Computed values

DFT (r2SCAN) run on Ag (space group Fm3̄m, No. 225), isolated 3.08 nm thick (111) slab, thickness of 13 atomic planes (remark: not checked against measurements) finished: formation energy per atom relative to the parent bulk crystal at 0 K = 0.064 eV atom⁻¹, effective surface energy γ_eff at 0 K (excess energy per nominal area) = 0.91 J/m^2
a mean-field microkinetic model on optB88-vdW//rev-vdW-DF2 (worse than guessing on published processes) run on Ru(Me-amd)2(CO)₂/CH₃CH(CH₃)OH thermal ALD process for Ru on Ru(0001), doses: 10 Pa for 2 s then 100 Pa for 10 s, with 5 s purges, Me-amd: N,N'-dimethylacetamidinate (remark: this model missed its lab check; the model has no sink for the precursor's carbon, so any that stays limits growth; no growth of Ru, with solid C favoured; that may be false, as this functional puts deposition too far uphill) finished: net GPC (Ru, 100 °C) = 0.00 atoms/nm², net GPC (Ru, 200 °C) = 0.00 atoms/nm², net GPC (Ru, 300 °C) = 0.00 atoms/nm², net GPC (Ru, 400 °C) = 0.00 atoms/nm²
r²SCAN on r²SCAN+rVV10 geometries run on Si-terminated bare CoSi₂(111) surface (outermost trilayer Si-Co-Si), surface Co atom (bonded to H and 7 Si; 0.6 Å below the adsorbate-free surface's top heavy atom) beside reacted SiH3(NiPr2) (split into C6H16NSi (on Co and Si) and H (on Co and Si)), coverage 0.91 × 10¹⁴ cm⁻² (remark: other products may be lower) finished: Bader effective charge of cobalt in the ground state = -0.95 e, Co Bader charge (core-hole state, incl. hole charge) = -0.68 e
DFT (r2SCAN) run on amorphous indium-gallium oxide (3:1 In:Ga), 54 In atoms, melt-quench model no. 4, without defects (remark: not checked against measurements; a learned potential made the glass) finished: mean initial-state ΔE_B(In 1s) for the 20 sites with In–O coordination number 5 (zero at the mean of all In sites) = 0.12 eV, mean initial-state ΔE_B(In 1s) for the 33 sites with In–O coordination number 6 (zero at the mean of all In sites) = -0.08 eV
r²SCAN-D4//ωB97X-D3(BJ) run on complex of Mo(SiH₃)Cl₃ with SiH₃Cl resulting from gas-phase silyl group transfer between MoCl₄ and Si₂H₆, S = 1 (remark: not checked against measurements) finished: relative enthalpy ΔH at 298 K (isolated reactants taken as zero) = 0.5 kJ mol⁻¹
DFT (r2SCAN) run on amorphous In-Ga-Zn oxide (In:Ga:Zn = 1:4:1), O atom (bonded to 2 In and 1 Ga; 2.80 Å from the defect) at an O vacancy holding one H (charge -1; as H on metal; the missing O was bonded to 1 In and 2 Ga; nearest metals Ga at 1.4 Å, In at 1.9 Å, Ga at 2.1 Å, In at 3.4 Å and Ga at 3.5 Å) (remark: such values missed their lab check; a learned potential made the glass; metals trap two of the electrons, and in HSE06 such forms are almost never as stable as charge +1) finished: ¹⁷O NMR quadrupolar coupling parameter C_Q = 4.42 MHz, η_Q = 0.65
B2GP-PLYP-D3(BJ)//ωB97X-D3(BJ) run on PCl + O⁺ + 2e⁻ channel in the electron ionization of gas-phase POCl (remark: not checked against measurements) finished: thermodynamic threshold (T = 0 K) = 20.08 eV
r²SCAN+rVV10 run on Sr-doped polar orthorhombic HfO₂ (Pca2₁) with Sr on 3.12% of cation sites and charge-compensating vacancies on 1.56% of O sites, in-plane cell vectors of the polar phase's (001) plane scaled by -3% biaxial strain, own orientation of lowest energy, one special quasi-random Hf₃₁SrO₆₃ cell finished: effective CN of Sr = 6.1, average bond distance of Sr to its bonded neighbors = 2.429 Å, effective CN of Hf = 6.7, average bond distance of Hf to its bonded neighbors = 2.120 Å, effective CN of O = 3.4, average bond distance of O to its bonded neighbors = 2.120 Å
PBE0-D3(BJ) on r²SCAN+rVV10 geometries run on hydrogenated amorphous silicon carbonitride (a-SiCN:H, 39 at.% H, Si₃₆N₂₂C₂₈H₅₄ cell), reaction Si-C + CH3OH → Si-OCH3 + H-C of one molecule with one Si-C bond, representative scissile bond of 1.87 Å, attacked Si center bearing 1 N and 3 C, departing C bearing 2 H and 2 Si, angled 105°, 113° and 117° from that bond (remark: not checked against measurements; the glass is a bond-switching model) finished: E(pre-reaction complex) − E(empty glass) − E(free molecule) = -0.50 eV
DFT-LDA run on SrTiO₃–CaHfO₃ perovskite superlattice with (111) orientation, 3 and 1 cation planes in turn, stress-free, space group R3, pseudocubic axes a ≤ b ≤ c, single domain at 0 K and fixed strain (remark: the same calculation in r2SCAN+rVV10 missed its lab check; the cell is polar, so this may be a frozen ferroelectric's response; omits the quantum motion that keeps real SrTiO3 non-polar) finished: out-of-plane dielectric constant between fields of ±1 MV/cm = 63.5, polarization induced by 1 MV/cm (normal to the layers, in the stiffer sense) = 4.83 μC/cm², energy density stored at 1 MV/cm (normal to the layers, in the stiffer sense) = 2.30 J/cm³, polarization induced by 1 MV/cm (normal to the layers, in the softer sense) = 6.25 μC/cm², energy density stored at 1 MV/cm (normal to the layers, in the softer sense) = 3.28 J/cm³
r²SCAN+rVV10 with PBEsol's Born charges and ε∞ run on SrTiO₃–CaZrO₃ perovskite superlattice with (110) orientation, 1 and 1 cation planes in turn, stress-free, space group Ccc2, pseudocubic axes a ≤ b, single domain at 0 K and fixed strain (remark: this method missed its lab check; the cell is polar, so this may be a frozen ferroelectric's response; omits the quantum motion that keeps real SrTiO3 non-polar) finished: smallest principal static dielectric constant ε_s,min = 23.4, middle eigenvalue of ε_static = 43.0, largest eigenvalue of the static dielectric tensor = 48.5
PBE0-D3(BJ) run on gaseous Ga(SiH3)Cl2 finished: molecular dipole moment = 2.86 D, HOMO eigenvalue = -8.44 eV, calculated frontier orbital energy gap = 6.40 eV, ZPVE = 71.1 kJ mol⁻¹, standard-state entropy at 298 K = 378 J/(mol K), harmonic wavenumber of the most intense infrared absorption = 843 cm-1
ωB97M-V//r²SCAN+rVV10 run on Si(100)-(2×1), with one H on each dimer atom, inhibitor layer of butanal (bound by butanal + H* → C4H9O*), 1.18 nm² cell (remark: r2SCAN+rVV10 missed its lab check on layers' densities and losses; this layer may not form) finished: mean reaction energy of the molecules added between 5.1 and 5.9 per nm² = -1.91 eV, mean reaction energy of the molecules added between 5.9 and 6.8 per nm² = -1.72 eV
RPBE run on Ca2MgPt2 (space group Immm) (remark: not checked against measurements) finished: a-axis ρ₀λ figure of merit in the constant-mean-free-path approximation = 14.0 ×10⁻¹⁶ Ω m², ρλ along the b axis at constant λ = 13.1 ×10⁻¹⁶ Ω m², product of bulk resistivity and electron mean free path for current along c, with constant mean free path = 20.5 ×10⁻¹⁶ Ω m², ρλ averaged over directions at constant λ = 15.3 ×10⁻¹⁶ Ω m²
rev-vdW-DF2 run on NH₃ on F-precovered Mo(110) (10.7 F/nm²), 1.12 nm² surface supercell (remark: the layer has a lower arrangement that the search missed) finished: sum of net atomic Bader charges over the adsorbate = 0.15 e, adsorption-induced work function shift Δφ = -0.62 eV, highest harmonic wavenumber of the adsorbate = 3430 cm-1
hybrid DFT (HSE06) run on wurtzite AlN, Cl_N center, charge -1, spin 1/2, about Cs symmetry, nucleus: N with 4 Al at 1.87 to 1.92 Å, 3.65 Å from the atom with the most spin, mean of 2 alike finished: ¹⁴N isotropic hyperfine coupling constant = 14.2 MHz, axial part b of the ¹⁴N hyperfine interaction (A∥ = a_iso + 2b) = 1.17 MHz, quadrupolar coupling constant C_Q for nitrogen-14 = 0.29 MHz, quadrupolar asymmetry parameter η_Q = 0.68, integrated spin magnetization in the atom's Voronoi volume = 0.032 electrons, s-orbital spin population in the atom's PAW sphere = 0.004 electrons
RPBE on rescaled r²SCAN geometries run on Ir (space group Fm3̄m, No. 225), isolated 1.11 nm thick (111) slab, 5 atomic layers thick, top surface covered by an ordered chlorine overlayer at 7.8 atoms nm⁻², T = 300 K, current ∥ [12̄1] (remark: not checked against measurements; the adsorbed atoms are so close that they probably repel and overlap) finished: ballistic conductance per unit width = 21.6 G₀/nm, area-normalized ballistic conductance = 1.49 ×10¹⁵ S/m², specific ballistic conductance (G/A) divided by its bulk value = 0.756, ratio of electrical conductivity to that of the bulk for a common constant relaxation time = 0.546, fraction of the adsorbate-free film's ballistic conductance along the same lattice direction = 0.864
r²SCAN ΔSCF on r²SCAN+rVV10 geometries run on amorphous InGaZnO₄ surface with OH at an areal density of 6.9 nm⁻², Cl atom (bonded to Al; accepting an H bond from O; one of 2 alike) of intact adsorbed AlCl3, coverage 0.86 × 10¹⁴ cm⁻² (remark: its lab check passed, but had no case like this; one small patch, and a learned potential made the glass; the surface is metastable, as it has a lower form; a bond of the surface opens) finished: E_B(Cl 2p3/2) (adsorbate-free surface E_vac = 0, calibrated to one experimental line) = 203.90 eV
r²SCAN+rVV10//rev-vdW-DF2 run on Ta(NH₂)Br₃* dissociation to Ta(NH)Br₃* + H* over ε-TaN(101̄1) with N termination (remark: this method puts whole depositions too far uphill) finished: reaction energy relative to isolated adsorbed species, without coadsorbate interactions = -0.98 eV
r²SCAN ΔSCF run on a-HfO₂/a-SiO₂ between TiN(001) electrodes with 1.7 extra O atoms per nm², Ti atom (bonded to 5 N at 2.00 to 2.14 Å and 1 H at 2.22 Å; bonded to the added H; in the electrode's outer plane against the amorphous HfO2) at H on O's site (2.1 Å into the amorphous HfO2 from the electrode's outer plane) in a stack (remark: atoms' shifts narrowly missed their lab check; one small model of the interface) finished: Ti 2p3/2 binding energy relative to the Fermi level, calibrated to one measured line = 455.18 eV, ΔE_B(Ti 2p) relative to the electrode-interior average without the defect = 0.05 eV
HSE06 (partly with r²SCAN force constants) + T-matrix and Boltzmann transport run on beta-Si₃N₄ (space group P6₃/m, No. 176), Sn_Si center, q = -2, Sn relaxed off-site to a vacancy–interstitial-like geometry, no electron–phonon scattering, isotropic average (remark: the same calculation in r2SCAN missed its lab check on dopants that give free carriers; the defect's scattering is probably a little low; this method makes the pure crystal's conductivity far too high) finished: lattice thermal conductivity κ_L (300 K, 1e17 defects/cm³) = 203 W/mK, lattice component of the thermal conductivity at 300 K with 1 × 10¹⁸ defects per cm³ = 194 W/mK, κ_ph (T = 300 K, n_def = 1 × 10¹⁹ cm⁻³) = 149 W/mK, κ_latt(300 K) at a defect concentration of 1×10²⁰ cm⁻³ = 62.9 W/mK
hybrid DFT (HSE06) run on α-quartz SiO2 (space group P3221), interstitial Ag, charge +2, spin 1/2, about C2 symmetry, nucleus: O with 2 Si at 1.64 to 1.66 Å and 1 Ag at 2.41 Å, 2.41 Å from the atom with the most spin, mean of 2 alike finished: isotropic ¹⁷O HFCC = -19.3 MHz, ¹⁷O dipolar hyperfine coupling T (A∥ = a_iso + 2T) = -9.95 MHz, nuclear quadrupole coupling constant of ¹⁷O = -4.76 MHz, quadrupolar asymmetry parameter η_Q = 0.88, integrated spin magnetization in the atom's Voronoi volume = 0.053 electrons, s-orbital spin population in the atom's PAW sphere = 0.003 electrons
r²SCAN+rVV10 with PBEsol's Born charges and ε∞ run on anatase-type TiO₂–HfO₂ superlattice with (001) stacking, 2 and 2 cation planes in turn, stress-free, space group P21/m, the ideal anatase cell's axes a ≤ b, single domain at 0 K and fixed strain (remark: this method missed its lab check) finished: out-of-plane dielectric constant between fields of ±1 MV/cm = 16.7, induced polarization perpendicular to the layers at E = 1 MV/cm = 1.39 μC/cm2, W_st (1 MV/cm, E ⊥ layers) = 0.70 J/cm³
transition-state theory on r²SCAN+rVV10 run on amorphous SiOCN (hydrogen content 11 at.%, cell composition Si₄₀O₄₀N₁₈C₁₀H₁₄), one CH4 molecule, bottleneck site of one cell, centred 1.74 Å from the nearest atom of the original gas-free glass, encircled by 9 Si, 6 N and 3 O ring atoms, nearest contact hydrogen to hydrogen at 1.84 Å (remark: not checked against measurements; the glass is a bond-switching model; uncertain by an order of magnitude or more; a real film may be far more permeable) finished: log₁₀ gas permeability in mol·m/(m²·s·Pa), that cell, dilute limit, 200 °C = -29.7, log₁₀ gas permeability in mol·m/(m²·s·Pa), that cell, dilute limit, 400 °C = -25.3
HSE06 on r²SCAN geometries run on amorphous oxide with a metal composition of In:Ga:Zn = 2:1:1, Ga atom (bonded to 5 O; 3.13 Å from the defect) at interstitial H (charge -1; as a hydroxyl; nearest metals Ga at 2.4 Å, Ga at 2.7 Å, In at 2.7 Å, Ga at 2.8 Å and Ga at 3.1 Å) (remark: such values missed their lab check; a learned potential made the glass; the structure isn't a minimum in HSE06; it may ionize in a larger cell; metals trap two of the electrons, and in HSE06 such forms are almost never as stable as charge +1; the sign means little, as η is near 1) finished: ⁷¹Ga quadrupole coupling constant (C_Q) = -13.4 MHz
r²SCAN+rVV10 run on Mo/Co(0001) (single Mo adatom, 0.25 ML N) (remark: not checked against measurements; a lower site may have been missed; the adatom is metastable, as it's lower once it enters or rearranges the surface; it may sink or react before it hops; the added element's arrangement is assumed) finished: lowest hopping diffusion barrier = 0.534 eV
LDA on r²SCAN geometries run on AlSb (space group F4̄3m, No. 216), slip by 1/2[11̄0] on the (111) plane, shuffle set, 2% biaxial compressive strain in the slip plane (remark: not checked against measurements) finished: unstable SFE with out-of-plane relaxation only = 780 mJ/m²
r²SCAN+rVV10 run on an antiparallel bilayer of WS2 on MoS2 with its upper layer shifted 5/6 of the cell's long diagonal from AbA AcA stacking, sites lettered from the bottom, anions in capitals, strained to a common lattice, AbA BaB is at 1/3 (remark: not checked against measurements) finished: ΔE_tot w.r.t. AbA BaB stacking = 46.09 meV per unit cell, interlayer distance between facing atomic planes = 3.471 Å, electrostatic potential offset between vacuum plateaus (top minus bottom) = 19.7 mV
rev-vdW-DF2//r²SCAN+rVV10 run on fluorinated rutile SnO2(110), with 9.3 F per nm², reaction Sn* + 4 F* + 3 SiCl4(g) → Sn vacancy + SnFCl3(g) + 3 SiFCl3(g) at a top Sn atom (originally bonded to 5 O and 1 F), 1.29 nm² cell (remark: r2SCAN+rVV10 missed its lab check on which materials etch; sensitive to the slab's thickness) finished: total reaction energy per atom removed = 2.11 eV
DFT (r2SCAN) run on monoclinic ZrO2 (space group P21/c), Nb migration by the vacancy mechanism, path: the lowest for long-range travel along one line, on Zr's site, paired with a vacancy of Zr, charge -3 (remark: a rival form or path lies close; not checked against measurements) finished: migration volume ΔV_m = ∂E_m/∂P = 5.8 Å^3, slope of migration energy vs. tensile biaxial strain in the (001) plane = 25 meV/%, dE_m/dε (uniaxial stress ∥ [100], tensile ε > 0) = -65 meV/%
scalar-relativistic CCSD(T) run on isolated neutral Si–Cs atom pair, lowest electronic state found, unrestricted calculation (remark: unlike r2SCAN's) finished: N↑ − N↓ at 1.1 Å separation = 1, N↑ − N↓ at 2.4 Å separation = 1
one-shot HSE06 on r²SCAN+rVV10 orbitals and geometries run on T-phase (P42/nmc) HfO₂ (100) film with 8 layers of metal ions and vacuum on both sides, 1 adsorbed HF per face per 37 Å² surface unit cell, indices based on a 3.6 × 3.6 × 5.2 Å unit cell (remark: this method missed its lab check; it may have no barrier to the lower form; sensitive to the arrangement of H; only metastable; the k-mesh can miss a band edge) finished: bulk-referenced ionization potential (average of the two surfaces) = 8.34 eV